Simulation summary

Calculations on GaSbOS2 (P4/nmm, no. 129) with r2SCAN+D3(BJ) yield a density of 4.910 g/cm³, a mean distance to the nearest neighbour of 2.296 Å, a lattice constant a of 3.672 Å, a lattice constant c of 13.62 Å and a mean distance from the Ga site to its 4 nearest neighbours of 2.033 Å.
With DFT-r2SCAN, we obtain for MoW2GeC4 (P3m1, no. 156) (biaxial ε_∥ = +0.5%, (11-20) plane) a lowest optical phonon at the zone centre (negative if imaginary) of 57.44 cm⁻¹.